* In2SeS (P-6m2, hexagonal), +0.8% biaxial strain in the (0001) plane: SevenNet-l3i5+D3(BJ) (machine-learned potential) E_strained − E_unstrained 1.011 meV per atom, mean in-plane normal stress in the tension-positive convention 0.715 GPa
* PbZrO3 (Pm-3m), on the lattice of PbTiO3: B3LYP theoretical min. direct gap 3.994 eV
* GeSi3O8 (P-4), +2.4% biaxial strain in the (001) plane: PBEsol (remark: doubtful) orientationally averaged effective hole mass (harmonic average) 4.118 m_0
* Ti3CN2 (P-3m1, trigonal), -0.8% biaxial strain in the (0001) plane: PBEsol D(E) averaged from about 0.2 eV below to about 0.2 eV above E_F 0.379 states/eV per atom
* In3Br2I (P-6m2, hexagonal): PBEsol mass density 4.912 g cm⁻³, nearest-neighbor distance averaged over all atoms 3.273 Å, unit-cell parameter a 4.449 Å, length of lattice vector c 12.45 Å, ⟨d⟩ from the In site to its 6 NNs 3.303 Å
* γ-Si3N4, at 6 GPa: HSE06@PBE theoretical bandgap 4.83 eV [experimental value: Si3N4 (γ, spinel, Fd-3m) at ambient pressure: band gap 5.05 eV]
* W3CrO12 (Pmmm): MACE-MPA-0 (machine-learned potential) cell volume per atom 14.0 A^3/atom
* V2GaAgO6 (P4/mmm, tetragonal): rSCAN (remark: doubtful: it includes the strain energy of another functional's geometry) formation energy per atom -1.75 eV atom⁻¹